Simulation summary

Mg6S5Se (P3m1), +2% biaxial strain in the (10-10) plane | SevenNet-0 (machine-learned potential) | energy relative to the unstrained cell: 4.980 meV/atom | mean in-plane stress, positive in tension: 1.663 GPa